Q: What does rev-vdW-DF2 give for boron nitride (space group P6̄m2, #187) ((0001) biaxial strain, ε∥ = +3%, ε⊥ = 0) (remark: doubtful: the k-points may have missed a band edge, or a crossing of bands)?
A: The me* is 0.83 m_e.

Task: estimate the MACE-MPA-0 (machine-learned potential) result for La₅YO₉ (space group R3, #146).
Answer: VRH shear modulus G 29.93 GPa, E_Hill 82.34 GPa, stiffness matrix element C11 186.5 GPa, stiffness matrix element C12 117.1 GPa, stiffness matrix element C13 73.93 GPa and stiffness matrix element C33 129.0 GPa